Formula & System & Theory & Remark & D(0 K) [eV] \\
\hline
the gas-phase dissociation ScCl3(PH3)⁺ → ScCl3 + PH3⁺ & - & ωB97M-V//ωB97X-D3(BJ) & not checked against measurements & 0.69 \\
gas-phase dissociation Zn(NEtMe)⁻ → Zn + NEtMe⁻ & - & ωB97M-V//ωB97X-D3(BJ) & not checked against measurements & 1.16 \\
gas-phase dissociation SnMe2F⁺ → SnMe2 + F⁺ & - & ωB97M-V//ωB97X-D3(BJ) & not checked against measurements & 14.39 \\
gas-phase reaction POCl⁻ → PO + Cl⁻ & - & ωB97M-V//ωB97X-D3(BJ) & not checked against measurements & 1.52 \\
gas-phase dissociation BMe2I⁻ → BMe2 + I⁻ & - & ωB97M-V//ωB97X-D3(BJ) & not checked against measurements; the ion is at best metastable & 0.71 \\
gas-phase dissociation Ni(dmap)2⁺ → Ni(dmap)⁺ + dmap & dmap: 1-dimethylamino-2-propoxo & ωB97M-V//ωB97X-D3(BJ) & not checked against measurements & 4.53 \\
gas-phase dissociation GaMe2(AsH3)⁻ → GaMe(AsH3) + CH3⁻ & - & ωB97M-V//ωB97X-D3(BJ) & not checked against measurements & 2.33 \\
removal of a neutral CO fragment from MnBr(CO)$_{5}$⁺ in vacuum to leave MnBr(CO)$_{4}$⁺ & - & ωB97M-V//ωB97X-D3(BJ) & not checked against measurements; far from the other functionals; the double hybrid and the other functionals disagree; a ground state's spin is unsure & 0.21 \\
splitting of Ta(NH$_{2}$)$_{5}$⁺ in vacuum into neutral Ta(NH$_{2}$)$_{4}$ and the NH$_{2}$ cation & - & ωB97M-V//ωB97X-D3(BJ) & not checked against measurements & 7.01 \\
gas-phase fragmentation of the rearranged Sn(O)H⁺ cation to O⁺ and neutral SnH & - & ωB97M-V//ωB97X-D3(BJ) & not checked against measurements & 12.66 \\
the gas-phase dissociation RuMeF⁺ → RuMe + F⁺ & - & ωB97M-V//ωB97X-D3(BJ) & not checked against measurements & 13.56 \\
gas-phase dissociation c-C4H3F5⁺ → C4H2F5⁺ (SMILES FC1[CH]C(F)(F)C1(F)F) (rearranged) + H & parent molecule: 1,1,2,2,3-pentafluorocyclobutane & ωB97M-V//ωB97X-D3(BJ) & not checked against measurements & 1.98 \\
gas-phase dissociation Y(OMe)2⁻ → Y(OMe) + OCH3⁻ & - & ωB97M-V//ωB97X-D3(BJ) & not checked against measurements & 3.60 \\
the gas-phase dissociation SiF3(OMe)⁻ → SiF2(OMe)⁻ + F & - & ωB97M-V//ωB97X-D3(BJ) & not checked against measurements; the ion is at best metastable & 4.11 \\
gas-phase dissociation AsHMe⁻ → AsH + CH3⁻ & - & ωB97M-V//ωB97X-D3(BJ) & not checked against measurements & 3.34 \\
gas-phase dissociation SeCl(NMe2)⁻ (in loosely held pieces) → SeCl⁻ + NMe2 & - & ωB97M-V//ωB97X-D3(BJ) & not checked against measurements & 1.53 \\
the gas-phase dissociation APTES⁺ → CH3CH2OSi(CH2CH2CH2)(OCH2CH3)2 + NH2⁺ & parent molecule: (3-aminopropyl)triethoxysilane & ωB97M-V//ωB97X-D3(BJ) & not checked against measurements & 6.90 \\
gas-phase dissociation SiMe2(OtBu)⁻ → SiMe(OtBu) + CH3⁻ & - & ωB97M-V//ωB97X-D3(BJ) & not checked against measurements & 3.09 \\
splitting of RhH(CO)$_{2}$⁺ in vacuum into neutral RhH(CO) and the CO cation & - & ωB97M-V//ωB97X-D3(BJ) & not checked against measurements & 7.87 \\
the gas-phase dissociation RhOI⁺ → RhI + O⁺ & - & ωB97M-V//ωB97X-D3(BJ) & not checked against measurements; a ground state's spin is unsure & 8.07 \\
gas-phase dissociation InH2(NEt2)⁻ → InH2⁻ + NEt2 & - & ωB97M-V//ωB97X-D3(BJ) & not checked against measurements & 1.74 \\
reaction SiHBr$_{3}$⁺(g) → SiHBr$_{2}$⁺(g) + Br(g) & - & ωB97M-V//ωB97X-D3(BJ) & not checked against measurements & 1.10 \\
SiH$_{2}$F$_{2}$⁺ → F⁺ + SiH$_{2}$F in the gas phase & - & ωB97M-V//ωB97X-D3(BJ) & not checked against measurements & 12.21 \\
gas-phase dissociation HCOOMe⁺ → OCH3⁺ (rearranged) + HCO & parent molecule: methyl formate & ωB97M-V//ωB97X-D3(BJ) & not checked against measurements & 0.73 \\